compound & space group & theory & formation energy referenced to the Pm phases of Ge3Si3N8 and Ge3Sn3N8 [meV atom⁻¹] \\
\hline
Ge3SnSi2N8 & Pm & PBEsol+D3 & 31.40 \\